compound	symmetry	functional	remark	ΔHf [eV per atom]
WSe3 (tungsten triselenide)	Pm-3m	r²SCAN+rVV10	doubtful: it includes the strain energy of another functional's geometry	0.3
LiScHf2O6	R3	HSE	-	-3.5
Mg2Cd2S3Se	R3m	HSE	-	-1.1
YPd2Bi	Pm-3m	GGA-PBEsol	-	-0.6